thiospinel CuTi2S4 (space group Fd-3m)
functional: r2SCAN + SOC
spin magnetisation: 0.07 T